Task: estimate the DFT-r2SCAN result for orthorhombic Al2GeO4 (Ama2, orthorhombic).
Answer: formation energy -2.6 eV/atom

Q: What does Slack's formula on r2SCAN+rVV10's elastic constants give for rhombohedral CdGa4Sb4S (R3m, rhombohedral)?
A: The lattice thermal conductivity at 300 K by Slack's formula is 4.3 W/(m K).